DFT results

| Compound | Space group | System | Theory | Remark | Result | lab value |
|---|---|---|---|---|---|---|
| Mg2SnS3O | Cm | - | DFT-r2SCAN | - | theoretical E_gap 0.76 eV | - |
| La3Mg2Ga | P-3m1 | - | DFT-r2SCAN | - | lowest zone-center optical phonon frequency (negative if imaginary) 49.61 1/cm | - |
| Ba₂CuZnSn₂ | P6̄m2 | - | DFT-r2SCAN | - | ρ(300 K) 32.3 μΩ·cm | - |
| In₄PTe₃ | Pm3̄m | - | PET-OMAD-S (machine-learned potential) | - | Hill-averaged shear modulus GH 23.16 GPa; aggregate Young's modulus Y (VRH) 60.71 GPa; largest normal-mode wavenumber at the simulation cell's Brillouin-zone center 142.7 1/cm; isotropic Poisson ratio (VRH) 0.310; polycrystalline longitudinal sound velocity 3.540 km/s; S-wave velocity of the polycrystalline material 1.856 km/s | - |
| SrYAl₄ | F4̄3m | +0.5% biaxial strain parallel to (110) | DFT-PBEsol | - | lowest zone-center optical phonon frequency (negative if imaginary) 137.5 1/cm | - |
| AuGaO2 | P63/mmc | - | DFT-PBEsol | - | theoretical E_gap 0.00 eV | - |
| MoVN₂ | P6̄ | - | DFT-r2SCAN | - | ρ(300 K) 14.9 μΩ·cm | - |
| Mg₄ZnSn | P4/mmm | - | DFT-r2SCAN | - | electronic density of states near the Fermi level (within about 0.2 eV) 0.326 states/eV per atom; direction-averaged ωp 5.150 eV; ab-plane unscreened plasma frequency 5.251 eV; free-carrier plasma energy in the c direction 4.943 eV; ρ0λ averaged over transport directions 16.97 10⁻¹⁶ Ω m²; product of resistivity and electron mean free path in the ab plane 16.19 10⁻¹⁶ Ω m² | - |
| MgIn₂Te₄ | I4̄2m | - | DFT-r2SCAN | doubtful | ε∞ (isotropic average) 7.529; directionally averaged long-wavelength refractive index 2.744 | - |
| ZrCo3Al2 | P4/mmm | - | DFT-PBEsol | - | theoretical E_gap 0.00 eV | - |
| RbIF2 | P63/mmc | - | PET-MAD-S 1.6 (machine-learned potential) | - | formation energy -2.08 eV per atom | - |
| BaRhZn₂ | R3̄m | - | MACE-MPA-0 (machine-learned potential) | - | mean atomic volume 24.2 Å³/atom | - |
| Mg₂PtAl | P6₃/mmc | - | r2SCAN-L | - | mean atomic volume 17.6 Å³/atom | - |
| Sn2Ge7Si3 | P3m1 | - | DFT-PBEsol | - | formation energy 0.08 eV per atom | - |
| InAlN₂ | R3m | - | LAK | - | theoretical E_gap 1.56 eV | Al0.5In0.5N (alloy, wurtzite, P63mc): optical gap = 2.56 eV (film, sputtered on sapphire, degenerate n-type 10^20-10^21 cm-3, Burstein-Moss shifted) |
| SnSi₆C | P4̄2m | -1.2% biaxial strain parallel to (001) | DFT-HSE06 | doubtful: so small a gap may close between the k-points | theoretical E_gap 0.06 eV | - |
| FeB₄ | Immm | - | DFT-HSE06 | - | electronic density of states near the Fermi level (within about 0.2 eV) 0.117 states/eV per atom | - |
| HfTiGe₂ | P2/m | - | DFT-HSE06 | - | mean atomic volume 17.4 Å³/atom | - |
| YInO₃ | Cm | - | EV93 | - | electron effective mass 0.37 m0 | - |
| FrCs3Br4Cl4 | Amm2 | - | DFT-PBEsol | - | D_calc 3.702 g/cm³; nearest-neighbor distance averaged over all atoms 2.879 Å; lattice parameter a 6.745 Å; b lattice parameter 6.744 Å; unit-cell edge length c 21.36 Å; average distance from Fr to its 5 nearest neighbors 3.472 Å | - |
| Mg₃Zn₃GeO₈ | C2/m | - | DFT-PBEsol | - | static dielectric constant κ 13.2 | - |
| TaNbW₆ | Cmmm | - | DFT-PBEsol | - | theoretical E_gap 0.00 eV | - |
| CoSn₂ | Fm3̄m | (001) biaxial strain, ε∥ = +1%, ε⊥ = 0 | SCAN+rVV10 | - | electronic density of states near the Fermi level (within about 0.2 eV) 0.562 states/eV per atom; Fermi velocity averaged over the Fermi surface 5.832 10⁵ m/s; strain energy Es 4.321 meV per atom; mean in-plane normal stress in the tension-positive convention 2.407 GPa | - |
| CdIn₂SnO₆ | R3 | +3% uniaxial strain parallel to [11̄00] | DFT-r2SCAN | - | mean atomic volume 12.9 Å³/atom | - |